crystal, space group, case, functional, magnetic moment per atom [μB per atom]
Mn₂Fe₄CoNi₅, Pmm2, -0.5% uniaxial strain along [010], DFT-PBEsol, 1.23